{"formula": "SrAcAlO4", "sg": "I4mm", "xc": "HLE16", "electron effective mass [electron masses]": 0.83}